When Ti3RhB4 [Pmmm] is calculated with DFT (PBE), the elastic shear modulus is 184 GPa and the Young's modulus of elasticity is 437 GPa.
We ran DFT (r2SCAN) on Ti2Sn [P63/mmc] and found that its elastic shear modulus is 67 GPa and its Young's modulus of elasticity is 170 GPa.
We ran DFT (r2SCAN) on Cs2AgAuCl6 [I4/mmm] and found that its elastic shear modulus is 10 GPa and its Young's modulus of elasticity is 24 GPa.
When C₂N₂Se₂Sr [C2/c, monoclinic] is calculated with r2SCAN+rVV10, the elastic shear modulus is 16 GPa and the Young's modulus of elasticity is 40 GPa.
When AgCsHgTe₂ [Pnma, orthorhombic] (NM calculation) is calculated with r2SCAN+rVV10, the elastic shear modulus is 12.8 GPa and the Young's modulus of elasticity is 34.2 GPa.
When ZnIn2P2 [Cm] is calculated with r2SCAN+rVV10, the elastic shear modulus is 11 GPa and the Young's modulus of elasticity is 29 GPa.
When Bi₂Cl₂O₄Th [I4/mmm, tetragonal] is calculated with DFT (r2SCAN), the elastic shear modulus is 29 GPa and the Young's modulus of elasticity is 75 GPa.
When Ir₃Ru [Pm3̄m, cubic] is calculated with DFT (PBE), the elastic shear modulus is 228 GPa and the Young's modulus of elasticity is 559 GPa.